Calculated properties

HfN in P6_3/mmc, hexagonal | rev-vdW-DF2 | D(E) averaged from about 0.4 eV below to about 0.4 eV above EF: 0.234 states/eV per atom
D019 YAl3(0001), 9.1 Å thick film | r²SCAN | D(E) averaged from about 0.2 eV below to about 0.2 eV above EF: 0.625 states/eV per atom
c-BP(110), 8.0 Å thick film | HSE | electron affinity χ: 4.83 eV
Rh2CdSn in Fm-3m, cubic, neutral Sn vacancy, 32-atom cell, chemical potentials of the pure elements | WC (remark: doubtful: it includes the strain energy of another functional's geometry) | E_form: 2.67 eV
PdNi2 in I4/mmm, (101) surface, 10.3 Å film | GGA-PBE | D(E) averaged from about 0.2 eV below to about 0.2 eV above EF: 1.699 states/eV per atom | degree of spin polarisation around EF: -77.47 % | maximum site-projected spin moment: 0.827 μ_B
LiInTe2 in P3m1, (11-20) surface, 11.3 Å film | GGA-PBEsol | IP: 5.38 eV
ordered Ca0.5Sr0.5O2(100) in I422, tetragonal, 4.9 Å thick film | PBE0@PBE | electron affinity χ: 0.75 eV
wurtzite AlN in P63mc, neutral N vacancy, under +1% of biaxial strain in the (0001) plane, 36-atom cell | r2SCAN+D3(BJ) | net μ_spin per cell: 1 μ_B | maximum site-projected spin moment: 0.027 μ_B
ordered In0.375Ga0.375Al0.25As in P3m1, trigonal, substitutional Pb impurity at the Ga site (site 2 of 3), on 1 of 9 sublattice sites | GGA-PBEsol (remark: doubtful: it includes the strain energy of another functional's geometry) | ΔE_sub: 1.11 eV
SnCdTe2(11-20) in R-3m, rhombohedral, 4.4 Å thick film | GGA-PBEsol | electron affinity χ: 4.14 eV
skippenite (Bi2Se2Te) in R-3m, rhombohedral, freestanding sheet, 3-layer-thick film | LAK | IP: 5.67 eV
In2O3(001) in C2/c, monoclinic, 7.9 Å thick film | HSE06@PBE | calculated smallest direct gap: 2.849 eV; vs expt.: bulk In2O3 (cubic bixbyite, Ia-3): optical gap 3.75 eV
ordered SnS1.5Se0.5 in C2/m, monoclinic, freestanding sheet, 2-layer-thick film | PET-MAD-S 1.6+D3(BJ) (machine-learned potential) | cleaving energy: 0.30 J/m^2
MoSeTe in P6_3mc, hexagonal, freestanding sheet, 1 layer thick | HSE06@PBE | calculated VBM–CBM gap: 1.84 eV
CuPt-ordered GaAlAs2 in R3m, Cd substituting for Ga, 1 in 7 | SevenNet-l3i5 (machine-learned potential) | ΔE_sub: 0.52 eV
TiSi, (100)-oriented film, approximately 10 Å thick, with C on the outermost Si sites | vdW-DF2 | D(E) averaged from about 0.2 eV below to about 0.2 eV above EF: 0.513 states/eV per atom